DFT results

r²SCAN predicts that Ca4SiN4 (P21/c) has a first-order pressure coefficient of the electronic gap of 44.0 meV/GPa, a theoretical dE_g/d ln V of -3.98 eV, a theoretical dE_g^dir/d ln V of -3.98 eV and a bulk modulus (K) of 90.5 GPa. r²SCAN + SOC predicts that BeS (P63mc) has a magnitude of the valence-band spin splitting of 0.00 meV and a spin-orbit-induced spin splitting in the conduction band of 0.00 meV.